Computed values

formula; space group; system; functional; remark; result
Si(111) with one H on each top Si atom; -; etch step (*Si)SiH(OH)2 → *SiH + Si(OH)2(g) (Si(OH)2 leaving), surface unit cell of 1.15 nm²; transition-state theory on ωB97M-V//r2SCAN+rVV10 with a CCSD(T) cluster correction; r2SCAN+rVV10 missed its lab check on barriers; "log10[k(25 °C)/s⁻¹] for crossing the barrier -25.4; log10[k(250 °C)/s⁻¹] for crossing the barrier -8.9; log10[k(600 °C)/s⁻¹] for crossing the barrier -0.2"
bare ruthenium(0001); -; "(1-ethyl-1,4-cyclohexadiene)(ethylbenzene)ruthenium adsorbed on a full inhibitor layer of butanal (bound by butanal → C4H7O* + ½ H2; 3.8 per nm²), less one molecule per cell,, 1.57 nm² surface unit cell"; transition-state theory on r2SCAN+rVV10; "not checked against measurements; with estimated vibrations"; "activation energy for molecular desorption from the Arrhenius equation at 250 °C 0.86 eV; log10 of the prefactor of molecular desorption in s⁻¹ at 250 °C 19.1; log10(k_des/s⁻¹) for molecular desorption at 150 °C 8.8; log10(k_des/s⁻¹) for molecular desorption at 250 °C 10.8; log10(k_des/s⁻¹) for molecular desorption at 350 °C 12.1"
GaAs; -; Ti_Ga, charge-state-specific ground-state geometry; hybrid DFT (HSE06); -; "ε(+1/0) − E_VBM at ΔV/V = -1.5% (hydrostatic) 0.296 eV; ε(+1/0) − E_VBM at ΔV/V = +1.5% (hydrostatic) 0.284 eV; (+1/0) transition level above the valence band maximum under -2% biaxial (001) in-plane strain, for the lowest-energy orientation 0.180 eV; (+1/0) transition level above the valence band maximum under +2% biaxial (001) in-plane strain, for the lowest-energy orientation 0.118 eV; Fermi level above EV at which the stable charge state changes between +1 and 0, for the lowest-energy defect orientation at -1% strain under uniaxial stress along [110] 0.224 eV; Fermi level above EV at which the stable charge state changes between +1 and 0, for the lowest-energy defect orientation at +1% strain under uniaxial stress along [110] 0.250 eV"
low-density SiO2 glass; -; one H2 molecule, diffusion bottleneck of a single cell, in an Si9O9 ring, centered 2.32 Å from the closest atom of the guest-free glass, closest contact d(H–O) = 2.15 Å; r2SCAN+rVV10; the glass is a bond-switching model; "hop length d over the migration barrier 3.4 Å; maximum net displacement of a glass atom in the jump over the barrier 0.1 Å; activation energy for that single hop out of the shallower well (coarser computational settings) 0.20 eV; ETS − E(deeper site) for that single hop at coarser settings 0.24 eV"
non-crystalline In–Ga–Zn oxide with [In]:[Ga]:[Zn] = 1:1:2; -; O atom (bonded to 2 In and 1 Ga at 1.88 to 2.19 Å), pristine structure from quench run 2; HSE06 on r2SCAN geometries; "such values missed their lab check; a learned potential made the glass"; ¹⁷O quadrupole coupling constant (C_Q) 4.76 MHz
beta-Si3N4 (0001) (clean surface); -; Si atom (bonded to 4 Cl, and to N of the surface) of intact adsorbed SiCl4, surface coverage 0.67 nm⁻²; r2SCAN on r2SCAN+rVV10 geometries; "the surface is metastable, as it has a lower form; at best metastable, as a reacted form is lower"; ground-state Bader charge of Si 2.85 e
InGaZnO4; P2/m; N on O's site next to a vacancy of O, with its cations ordered, on the O site with 2 Ga + 2 Zn neighbours at a mean 2.03 Å and the O site with 3 In + 1 Zn neighbours at a mean 2.12 Å, net spin 0 μB at charge +3 and 1 μB at charge +2; hybrid DFT (HSE06); "one charge is never the lowest (negative U); a lower electronic state was found; the pair isn't bound at some charges; an unsure charge correction; one vibration describes it poorly; such values missed their lab check"; "S (q = +3, from the q = +2 geometry) 69; accepting-mode phonon energy ħΩ for charge state +3, along the +3/+2 configuration coordinate 28 meV; accepting-mode phonon energy ħΩ for charge state +2, along the +3/+2 configuration coordinate 36 meV"
wurtzite AlN alloyed with B at 2.08% of the cation sites; -; zero stress, one Al47BN48 SQS supercell, coherent switching path through the planar layered-hexagonal structure; DFT (LDA); -; Psp (half the switching charge along c) 137.0 μC cm⁻²
native oxide of tungsten, modeled as amorphous WO3 with 4.1 OH per nm²; -; reaction MoO2Cl2 → MoO2Cl* + Cl*, 1.46 nm² surface unit cell; r2SCAN+rVV10; "one patch of a glass that a learned potential made; the saddle may be that of another motion"; "dTS(Mo–O) of the bond formed in the reaction 1.87 Å; dTS(Cl–W) of the bond formed in the reaction 2.37 Å; Mo–Cl separation at the saddle point for the bond that breaks 3.33 Å; lower bound on the imaginary frequency of the transition state 16 cm^-1"
clean (100) surface of TiN; -; "MoO2Cl2 adsorbed on a full inhibitor layer of trichloro(propyl)silane (bound by Si(nPr)Cl3 → SiC3H7Cl2* + Cl*; 1.7 per nm²), less one molecule per cell,, lateral cell area 1.78 nm², under 10 Pa of gas"; transition-state theory on optB88-vdW//r2SCAN+rVV10; "not checked against measurements; its electronic state is in doubt; with estimated vibrations"; log10(equilibrium coverage) of the molecularly adsorbed species at 400 °C, as a fraction of sites and with reactions neglected 0.0
HfF4(100); -; reaction Hf* + F* + HNMe2(g) → Hf(NMe2)* + HF(g) at a top Hf atom (originally bonded to 6 F), 1.52 nm² cell; HSE06-D3(BJ)//r2SCAN+rVV10; not checked against measurements; reaction energy of ligand uptake 0.63 eV
non-crystalline In–Ga–Zn oxide with [In]:[Ga]:[Zn] = 3:1:1; -; "O atom (bonded to 1 In and 2 Ga; 3.01 Å from the defect) at interstitial H (charge +1; as a hydroxyl; nearest metals Ga at 2.4 Å, Zn at 2.7 Å, Zn at 2.8 Å, Zn at 2.9 Å and Ga at 3.0 Å)"; HSE06 on r2SCAN geometries; "such values missed their lab check; a learned potential made the glass"; ¹⁷O quadrupole coupling constant (C_Q) 6.11 MHz
bare Mo(110); -; "reaction OctSH → C8H17S* + H* (by S-H scission; OctSH = 1-octanethiol), 1.54 nm² cell"; optB88-vdW//r2SCAN+rVV10; not checked against measurements; reaction energy with the products still adsorbed, referenced to the separated reactants -3.88 eV
Hf0.5Zr0.5O2:Al (Pca2₁, 6.25% cation-site substitution, 1.56% of O sites vacant for charge balance); -; (001) growth plane, +1% biaxial strain, disorder represented by a single quasi-random Hf15Zr15Al2O63 supercell; DFT (LDA); not checked against measurements; "cell parameter a 5.230 Å; b-axis length 5.027 Å; cell length c 4.972 Å"
Si vacancy near the Si4O5N2/Si(001) interface; -; d = 0.6 Å into Si from interface 2, site coordinated by 2 O and 2 Si atoms; hybrid DFT (HSE06); one site in one model; "net spin magnetic moment in charge state 0 0.00 μB; min. O-Si distance across vacancy (charge state 0) 1.70 Å"
H-covered GaN(0001), strained by −1.5% in its plane; -; reaction H* + H* → H2(g) (recombinative desorption) at two neighbouring top atoms (Ga-H and Ga-H), three out of four top-layer atoms carry H, 1.02 nm² simulation cell; transition-state theory on rev-vdW-DF2//r2SCAN+rVV10; r2SCAN+rVV10 missed its lab check on barriers; "lg(k/s⁻¹) at 700 °C 1.8; lg(k/s⁻¹) at 900 °C 4.0; lg(k/s⁻¹) at 1100 °C 5.5"
oxygen interstitial at the Σ75 asymmetric grain boundary (3 -4 0)/(2 -11 10) in face-centered cubic iridium, misorientation angle 52.2°; -; site no. 1 of 132 in order of increasing energy from a machine-learning potential, 0.9 solutes per nm²; DFT-PBEsol; not checked against measurements; impurity segregation energy from the most stable site in the iridium bulk (negative if the impurity is bound) -2.33 eV
one extra Ru atom in carbon-doped silicon oxide (SiCOH) with a 1:3 methyl-to-Si ratio; -; q = 0, ensemble mean over amorphous models, lowest-energy site in each; DD-PBE0 on r2SCAN geometries; "not checked against measurements; the glass is a bond-switching model; this method may prefer other sites"; solution energy relative to a free ruthenium atom -0.52 eV
a 6-atom Ni cluster on monolayer MoS2; -; lowest form found, unreacted with the surface; DFT-PBEsol; the same calculation in r2SCAN+rVV10 missed its lab check; "cluster binding energy per atom vs. separated adatoms on the surface (positive = bound) 0.16 eV; E_detach (one atom to an isolated adatom) 0.24 eV; per-atom energy with the bulk metal as zero 1.26 eV; per-atom atomisation energy of the adsorbed cluster into gas-phase atoms, leaving the clean slab 4.20 eV; fragmentation energy, N → 4 + 2 atoms, both fragments adsorbed 0.40 eV; fragmentation energy, N → 3 + 3 atoms, both fragments adsorbed 0.32 eV"
Al adatom on Al/Cu-terminated D513 Cu2Al3(10-10); -; most stable termination, unreconstructed; r2SCAN + transition-state theory with r2SCAN vibrations; "this method missed its lab check on pure metals' adatoms; this ideal face wouldn't be stable in equilibrium"; log10 of the defect diffusion coefficient along [010] in cm²/s at 300 °C -11.5
OSG network (SiCOH) of composition Si27C18O45H54 with 1.5 silicon atoms per CH3 group; -; one CO2 molecule, at rest in the lowest-energy site of one cell, centered 2.53 Å from the nearest atom of the pristine glass, shortest contact O–H 2.45 Å; r2SCAN+rVV10; the glass is a bond-switching model; "net molecular charge (Bader) -0.02 e; longest intramolecular bond length 1.169 Å; maximum displacement magnitude among the glass matrix atoms 0.45 Å; glass-network distortion energy ΔE_dist 0.06 eV"
gas-phase reaction Ru(CH2CHCH2)2(cod) → Ru(cyclo[CH2CH2CHCHCH2CHCHCH])(CH2CHCH2) + CH3CHCH2; -; cod: 1,5-cyclooctadiene; ωB97M-V//PBE0-D3(BJ); not checked against measurements; reaction enthalpy at 298 K 120.2 kJ/mol
an O vacancy with 2 Al in place of Hf and Zr beside it near the interface of orthorhombic Hf0.5Zr0.5O2(100) on amorphous SiO2; -; 0.3 Å into the orthorhombic Hf0.5Zr0.5O2 from interface 1; TASK; "one site in one model; a metastable level in HSE06; the same calculation in HSE06 missed its lab check"; "Fermi energy, from the orthorhombic Hf0.5Zr0.5O2 VBM, at which charge states +2 and +1 are equally stable 1.13 eV; Fermi energy, from the orthorhombic Hf0.5Zr0.5O2 VBM, at which charge states +1 and 0 are equally stable 0.17 eV; Fermi energy, from the orthorhombic Hf0.5Zr0.5O2 VBM, at which charge states -1 and -2 are equally stable 2.74 eV"
a single Cu adatom on monolayer MoTe2; -; -; DFT-PBEsol; the same calculation in r2SCAN+rVV10 missed its lab check on metal adatoms; energy change on adsorbing an isolated atom on the surface (negative if bound) -1.747 eV